First-principles data

## reaction SiF(OH)⁺(g) → SiF⁺(g) + OH(g)
ωB97M-V//ωB97X-D3(BJ) results
remark: not checked against measurements
ΔE of dissociation at 0 K: 2.80 eV

## gas-phase dissociation HfCl3(OPh)⁻ → HfCl2(OPh)⁻ + Cl
ωB97M-V//ωB97X-D3(BJ) results
remark: not checked against measurements
ΔE of dissociation at 0 K: 5.02 eV

## gas-phase dissociation TaCl4(NHtBu)⁺ → TaCl4 + NHtBu⁺ (rearranged)
ωB97M-V//ωB97X-D3(BJ) results
remark: not checked against measurements; the ion is at best metastable
ΔE of dissociation at 0 K: -0.39 eV

## gas-phase dissociation HfCp(OH)3⁻ → Hf(OH)3 + Cp⁻
ωB97M-V//ωB97X-D3(BJ) results
remark: not checked against measurements; the ion is at best metastable
ΔE of dissociation at 0 K: 1.60 eV